Calculated properties

With r2SCAN, we obtain for trigonal Mg2Pt3In (P-3m1, #164) a wavelength (dip in reflectance) of 520 nm and a reflectance (dip in reflectance) of 51 %. Calculations on YSc3P4 (Cmmm) with r2SCAN yield a mean Bader basin volume (Y) of 14.3 Å³, a mean Bader basin volume (Sc) of 10.8 Å³ and a mean Bader basin volume (P) of 28.1 Å³.